First-principles data

Within DD-r2SCAN, a S substitutional complexed with a Ga substitutional in elemental silicon (overall spin moment 0 μB when the defect charge is +1, 1 μB when it is 0) (remark: such values missed their lab check) is found to have a full width at half maximum of the emission band at 0 K for electron capture at charge +1 of 0.07 eV and an emission FWHM at 0 K for hole capture in charge state 0 of 0.08 eV.

Within HSE06 (partly with r2SCAN force constants) + T-matrix and Boltzmann transport, Al-site Ir in aluminium nitride (q = -1, S = 3/2, without phonon–carrier scattering, n$_{def}$ = 1×10²⁰ cm⁻³) (remark: the same calculation in r2SCAN missed its lab check on dopants that give free carriers; the defect's scattering is probably a little low; leaves out scattering by the defect's spin or reorientation) is found to have a lattice thermal conductivity perpendicular to the c axis at 300 K of 111 W/m-K and a κ$_{ph}$(300 K) along c of 121 W/m-K.